DFT results

Nb₂SrO₄ in Pbcm, #57, substitutional N on the O site, 8e site (0.01, 0.14, 0.5); r2SCAN with HSE06 band edges; acceptor level (0/1-) above Ev 0.07 eV; acceptor level (0/1-) below Ec 1.82 eV
wurtsalt ZrZnN₂, N self-interstitial; r2SCAN with HSE06 band edges (remark: further charges may be stable); triple donor level (3+/2+) above Ev 0.74 eV; triple donor level (3+/2+) below Ec 2.46 eV; double donor level (2+/1+) above Ev 0.91 eV; double donor level (2+/1+) below Ec 2.30 eV; transition level (1+/1-) above Ev 1.02 eV; transition level (1+/1-) below Ec 2.18 eV
SrZnO2 in Pnma, O vacancy, site 4c at 0.05 0.25 0.74; DD-RSH-CAM (remark: further charges may be stable); double donor level (2+/1+) above Ev 3.29 eV; double donor level (2+/1+) below Ec 2.03 eV; donor level (1+/0) above Ev 3.67 eV; donor level (1+/0) below Ec 1.64 eV
m-lanthanum vanadate, La self-interstitial; r2SCAN with HSE06 band edges; triple donor level (3+/2+) above Ev 3.38 eV; triple donor level (3+/2+) below Ec 1.77 eV; double donor level (2+/1+) above Ev 3.47 eV; double donor level (2+/1+) below Ec 1.68 eV; donor level (1+/0) above Ev 3.79 eV; donor level (1+/0) below Ec 1.36 eV